Calculated properties

* non-crystalline In–Ga–Zn oxide with [In]:[Ga]:[Zn] = 2:1:2, O atom (bonded to 1 In, 1 Ga and 2 Zn; 3.69 Å from the defect) at interstitial H (charge +1; as a hydroxyl; nearest metals Zn at 2.5 Å, Zn at 2.6 Å, In at 2.8 Å, Zn at 2.9 Å and Zn at 3.0 Å): LAK on r2SCAN geometries (remark: such values missed their lab check; a learned potential made the glass) quadrupole coupling C_Q of ¹⁷O 3.25 MHz
* bare Mo(110), Cl atom (bonded to Ti, and to 3 Mo of the surface; one of 2 alike) of intact adsorbed TiCl4, coverage 0.89 per nm²: RPBE ΔSCF on r2SCAN+rVV10 geometries (remark: not checked against measurements; partly dissociated, with a bond stretched by over 18%; at best metastable, as a reacted form is lower) core-level Cl 2p3/2 binding-energy shift (relative to Cl bonded to Ti in gaseous TiCl4, after adding the adsorbate-free surface's work function) -1.89 eV
* c-BN, carbon–vacancy complex (C_B–Va_N), in its lowest form at each charge: r2SCAN (remark: the pair may not be bound; not checked against measurements) relaxation volume (charge +2, Fermi level at the valence band top) -0.1 Å³, relaxation volume (charge +2, Fermi level at the conduction band bottom) 1.0 Å³, slope of the formation energy with tensile biaxial strain in the (001) plane (charge +2, Fermi level at the valence band top) 3 meV/%, slope of the formation energy with tensile strain under uniaxial stress along [110] (charge +2, Fermi level at the valence band top, minimum over orientations) -3 meV/%, slope of the formation energy with tensile strain under uniaxial stress along [110] (charge +2, Fermi level at the valence band top, maximum over orientations) 7 meV/%
* polar o-Hf0.5Zr0.5O2 with 6.25% of the cations replaced by Pb and 3.12% of the O sites left vacant as compensation, stress-free, one quasi-random Hf15Zr15Pb2O62 cell, uniform polarization reversal with oxygen crossing the cation planes, through Pbcm: PBEsol (remark: the same calculation in r2SCAN+rVV10 missed its lab check; real films switch at far lower fields) intrinsic coercive field from the path's steepest slope (forward) 15.6 MV/cm, intrinsic coercive field from the path's steepest slope (backward) 15.6 MV/cm
* amorphous SiCN:H with a hydrogen content of 21 at.% (simulation cell Si46N32C26H28), reaction Si-C + HF → Si-F + H-C of one molecule with one Si-C bond, at one 1.96 Å bond picked for a low transition state, with the attacked Si bonded to 1 N and 3 C, and the leaving C to 4 Si at angles of 85°, 110° and 132° to the bond, in the product: r2SCAN+rVV10 (remark: the glass is a bond-switching model) distance from the attacked Si to the leaving C 3.10 Å, distance from the attacked Si to the molecule's F 1.67 Å, distance from the molecule's F to the transferred H 1.68 Å, distance from the leaving C to the transferred H 1.08 Å
* isolated Be⁰–Hg⁰ atom pair, lowest electronic state found, spin-unrestricted: scalar-relativistic r2SCAN expectation value of S² (1.6 Å apart) 0.00, expectation value of S² (1.8 Å apart) 0.00, expectation value of S² (2 Å apart) 0.00, expectation value of S² (2.2 Å apart) 0.00, expectation value of S² (2.4 Å apart) 0.00, expectation value of S² (2.6 Å apart) 0.00
* gas-phase reaction Zn(OtBu)2 → Zn(OtBu) + OtBu: a collision-limit estimate on ωB97M-V//PBE0-D3(BJ) (remark: not checked against measurements) log10 of an upper bound on the high-pressure rate constant in s⁻¹ (200 °C) -19.9, log10 of an upper bound on the high-pressure rate constant in s⁻¹ (300 °C) -12.9, log10 of an upper bound on the high-pressure rate constant in s⁻¹ (400 °C) -8.0
* Cu (Fm-3m), Hf on Cu's site: PBEsol on r2SCAN geometries (remark: not checked against measurements) solution energy (against bulk Hf) 0.30 eV
* aqueous silicon–hydrogen bond oxidation in the SiH(GeH3)F–H cluster model of SiGe with HO2⁻ as the oxidizing agent, 3 further explicit waters, etchant at 1 mol/L, multistep oxidation: LC-ωPBE-D3(BJ)/SMD//B3LYP-D4 (remark: this method missed its lab check) Gibbs energy of the reactant complex relative to the separated reactants (25 °C) 21.5 kJ/mol, Gibbs energy of the intermediate relative to the separated reactants (adduct, 25 °C) -31.9 kJ/mol, Gibbs energy of the second transition state relative to the separated reactants (H-O forms, Si-H breaks, O-O breaks and H transfer, 25 °C) 60.1 kJ/mol, Gibbs energy of the product complex relative to the separated reactants (25 °C) -459.4 kJ/mol
* GeSi3 (P-4m2), cadmium-on-silicon substitution, an ordered alloy, on the 2g site with 2 Si + 2 Ge neighbours at a mean 2.38 Å, with the pure elements as reservoirs: rev-vdW-DF2 with HSE06 band edges (remark: not checked against measurements) formation energy with Fermi level in mid gap 2.19 eV, most stable charge with Fermi level in mid gap -1 e
* reaction H2O* + O* → 2 OH* on Si-terminated tetragonal MoSi2(112) precovered with 14.5 O per nm², 1.24 nm² cell: r2SCAN+rVV10//rev-vdW-DF2 (remark: the same calculation in rev-vdW-DF2 missed its lab check on clean surfaces' barriers; the surface itself rearranges; the layer rearranges into a lower form than its reference; the layer has a lower arrangement that the search missed; may include a further rebuilding of the surface) reverse activation barrier from the separately adsorbed products 0.05 eV
* (101)-oriented α-cristobalite SiO2 with 4.9 single surface silanol groups per square nanometer, etch step (*O)2SiF2 + FNO(g) → (*O)SiF3 + *ONO (FNO breaking the Si-O back bond; once the site has reacted with 1 HF), 1.63 nm² cell: r2SCAN+rVV10 zero-point correction to the activation barrier (from the adsorbed state) 0.00 eV, zero-point correction to the transition-state energy (relative to the separated reactants) 0.03 eV, zero-point correction to the adsorption energy before reaction 0.03 eV, zero-point correction to the reaction energy (from the separated reactants to the product) 0.05 eV
* rock-salt MgO with 1 Be for Mg in 16 formula units, (001) film at -1% biaxial strain, space group Cm, pseudocubic axes a ≤ b, single domain at 0 K and fixed strain: r2SCAN+rVV10 with PBEsol's Born charges and ε∞ (remark: not checked against measurements; r2SCAN+rVV10 misses the rise in permittivity seen in real (Be,Mg)O films) permittivity between fields of ±1 MV/cm (normal to the film) 10.7, polarization induced by 1 MV/cm (normal to the film, in the stiffer sense) 0.85 μC/cm², energy density stored at 1 MV/cm (normal to the film, in the stiffer sense) 0.43 J/cm³
* gaseous C6F14, name: perfluorohexane: ωB97M-V//ωB97X-D3(BJ) C 2p share of the extra electron's orbital in the much stretched anion 51 %, F 2p share of the extra electron's orbital in the much stretched anion 38 %, share of the extra electron's orbital in the much stretched anion that lies outside the free atoms' occupied shells 5 %, root-mean-square radius of the extra electron's orbital in the much stretched anion 1.6 Å
* β-Si3N4(0001) surface terminated with 6.0 NH2 and 6.0 NH per nm², gain peak (mostly the symmetric C-H stretch of CH3 bonded to Si) in the infrared difference spectrum (after less before, reacting groups only, field normal to the surface, 20 cm-1 line width) of the step N-H* + SiMe3Cl → N-SiMe3* + HCl, 1.5 nm² cell: r2SCAN+rVV10 (remark: such values missed their lab check in r2SCAN+rVV10; the product may have lower forms) harmonic wavenumber 3004 cm-1
* Co/Si-terminated CoSi(100) with C in a subsurface interstitial position, 1.3 C atoms/nm², most stable site 2.15 to 4.3 Å deep: RPBE on rescaled rev-vdW-DF2 geometries (remark: the same calculation in rev-vdW-DF2 missed its lab check on pure metals) energy relative to C on the surface 2.05 eV
* a-Ga-Zn-O (Ga:Zn = 2:1) containing an O_i defect, at a site where it rests at charge 0 as a peroxide ion, with O bonded to Zn at 1.94 Å, Ga at 2.20 Å, and O bonded to Ga at 1.90 Å, Zn at 2.00 Å: HSE06 (relaxed in HSE06) (remark: a learned potential made the glass; not checked against measurements, and a related check on crystals missed; the RPA puts such levels lower in energy; one site in one model) transition level below conduction band (0/-2) 1.29 eV
* prereaction complex for gas-phase formation of MoH(OH)(CO)5 from Mo(CO)5 and H2O by oxidative addition (OA), singlet: ωB97X-D3(BJ) entropy at 298 K and 1 bar relative to the separated reactants -123.4 J/(mol K), total Hirshfeld charge on the first reactant's atoms -0.19 e
* the gas-phase dissociation Mo(SiH3)F5 → Mo(SiH3)F4 + F: ωB97M-V//ωB97X-D3(BJ) (remark: not checked against measurements) bond dissociation energy at 0 K 3.48 eV
* TaC (Fm-3m), vacancy-assisted silicon migration, on Ta's site, paired with a vacancy of Ta: HSE06 on r2SCAN geometries (remark: not checked against measurements; a saddle isn't fully relaxed; a hybrid on so coarse a k-mesh is unreliable in a metal; activation energies built on it missed their lab check) migration barrier (in all three dimensions) 4.49 eV
* 3C-SiC crystal (F-43m) with 3.0×10²¹ boron atoms per cubic centimeter incorporated on 6.25% of its silicon sites, periodic array of neutral dopants, at the undoped r2SCAN lattice, no spin-orbit coupling: LAK on r2SCAN geometries (remark: not checked against measurements) Fermi level below the valence band edge (undoped host with as many holes in jellium) 0.265 eV
* non-crystalline In–Ga–Zn oxide with [In]:[Ga]:[Zn] = 2:3:1, O atom (bonded to 2 In and 1 Ga; 3.22 Å from the defect) at interstitial H (charge +1; as a hydroxyl; nearest metals Ga at 2.4 Å, Zn at 2.8 Å, In at 2.8 Å, In at 3.4 Å and In at 3.5 Å): HSE06 on r2SCAN geometries (remark: such values missed their lab check; a learned potential made the glass) quadrupole coupling C_Q of ¹⁷O 5.28 MHz
* Co at the coincidence-lattice interface between Ir(111) and Si-terminated 3C-SiC(111), one solute atom per 0.77 nm², matched at 4:3 surface cells, rotated by 30°, SiC strained by 1.9% and 1.9%: r2SCAN (remark: not checked against measurements; an idealized interface, with no sites tried inside the SiC; the conductor would break within itself first) free-surface segregation energy from a substitutional site in bulk Ir (negative if bound) (solute on the Ir fracture surface) -0.32 eV
* B-Ta2O5, silver-on-tantalum substitution: DD-RSH-CAM zero phonon line (electron capture at charge -2) 3.37 eV, relaxation energy (electron capture at charge -2) 1.08 eV, mean phonon energy (electron capture at charge -2) 80 meV, lower bound on the Huang Rhys factor (electron capture at charge -2) 13.4, classical barrier to nonradiative capture (electron capture at charge -2) 1.21 eV, emission peak if radiative (electron capture at charge -2) 2.29 eV
* amorphous ternary oxide containing indium and gallium in a mole ratio of 1 to 2, O atom (bonded to 1 In and 2 Ga; 2.82 Å from the defect) at interstitial H (charge -1; as H on metal; nearest metals In at 1.9 Å, In at 1.9 Å, Ga at 2.7 Å, Ga at 2.8 Å and Ga at 3.3 Å): LAK on r2SCAN geometries (remark: such values missed their lab check; a learned potential made the glass; usually not the lowest form at this charge) quadrupole coupling C_Q of ¹⁷O 5.27 MHz
* low-density non-crystalline InGaZnO4 (mass density 5.24 g/cm³), In atom (neighbours O at 2.01, 2.06, 2.06 and 2.15 Å; nearest metal Zn at 3.00 Å; 5.1 Å from the defect) at an O vacancy (charge +1; the missing O was bonded to 2 Ga and 2 Zn; nearest metals Ga at 1.7 Å, Ga at 1.9 Å, Zn at 2.5 Å, Zn at 3.3 Å and Zn at 3.7 Å): r2SCAN (remark: a learned potential made the glass; this form is never the stable one in HSE06) net s spin on the atom (in its PAW sphere) 0.005 electrons, net p spin on the atom (in its PAW sphere) 0.005 electrons, net d spin on the atom (in its PAW sphere) 0.001 electrons
* isolated Y⁰–Bi⁰ atom pair, lowest electronic state found, the interaction energy over the bare nuclei's repulsion: scalar-relativistic r2SCAN (remark: not checked against measurements) screening function (0.8 Å apart) 0.0128, screening function (0.9 Å apart) 0.00897, screening function (1 Å apart) 0.00640
* wurtzite AlN (P6_3mc), germanium-on-aluminum substitution, net spin 1 μB at charge 0 and 0 μB at charge -1: DD-r2SCAN (remark: one charge is never the lowest (negative U); such values missed their lab check) relaxation energy (charge 0, from the geometry of charge -1) 1.42 eV, relaxation energy (charge -1, from the geometry of charge 0) 1.89 eV
* amorphous Al2O3 bearing 7.2 fluorine atoms per square nanometer, C atom (bonded to O and 2 C; one of 2 alike) of intact adsorbed acetylacetone (enol), coverage 0.90 per nm²: r2SCAN ΔSCF on r2SCAN+rVV10 geometries (remark: its lab check passed, but had no case like this; one small patch, and a learned potential made the glass; the surface is metastable, as it has a lower form; less sure, as electrons probably drifted into a level that the hole pulls down) core-level C 1s binding energy (from the vacuum level of the adsorbate-free surface, calibrated to one measured line) 293.94 eV
* freestanding Hf0.5Zr0.5O2 membrane with (001) faces and 6 cation layers, derived from the tetragonal P42/nmc polymorph, indexed on a 3.6 × 3.6 × 5.2 Å cell, Hf and Zr in alternate planes, 2×1 cell, bare: HSE06 on r2SCAN+rVV10 geometries (remark: not checked against measurements; it may have no barrier to the lower form; only metastable; the k-mesh can miss a band edge) electron affinity (from the bulk band edge, mean of both faces) 3.00 eV
* non-crystalline In–Ga–Zn oxide with [In]:[Ga]:[Zn] = 1:1:2, Zn atom (bonded to 4 O at 1.95 to 2.17 Å), defect-free, quenched sample 6: HSE06 on r2SCAN geometries (remark: such values missed their lab check; a learned potential made the glass) quadrupole coupling C_Q of ⁶⁷Zn 30.7 MHz
* the gas-phase dissociation SiCl2(OSiH3) → SiCl2 + SiH3O: PBE0-D3(BJ)//ωB97X-D3(BJ) (remark: not checked against measurements) bond dissociation energy at 0 K 3.79 eV